Calculated properties

Ta$_{2}$Hf$_{2}$CN$_{3}$ (11-20) surface [P-3m1], 7.7 Å film
functional: HSE06
remark: doubtful: it includes the strain energy of another functional's geometry
surface formation energy: 2.9 J/m²

Mo$_{3}$W$_{4}$ [C2/m], neutral W vacancy (VW) (next to 3 Mo and 5 W), 28-atom cell
functional: r²SCAN
average outward displacement of the defect's nearest neighbors: -0.022 Å
maximum displacement of a host atom from its unrelaxed position: 0.038 Å

PbZnTe2, sheet
functional: PBEsol
remark: doubtful
CBM depth below vacuum: 4.2 eV

cubic titanium carbide, Co incorporated on the Ti sublattice (CoTi), 1 in 16
functional: PBEsol
DOS within ~0.4 eV of E$_{F}$: 0.254 states/eV per atom

PtSnS$_{3}$Se [C2/m], Bi incorporated on the Pt sublattice (BiPt), 1 in 8
functional: PBEsol
calculated maximum gap around the Fermi energy: 0.469 eV
calculated HOMO-LUMO gap: 0.000 eV

Ga$_{3}$BNAs$_{3}$ (010) surface [Cm], 9.1 Å film
functional: HSE06
calculated band gap: 1.3 eV

Fr2RbSb [P63/mmc], (0001) surface, 18.0 Å film
functional: r2SCAN+D3(BJ)
CBM depth below vacuum: 1.5 eV

In$_{2}$Ti$_{3}$Hf$_{3}$ [Pmm2]
functional: PBEsol
DOS within ~0.4 eV of E$_{F}$: 1.005 states/eV per atom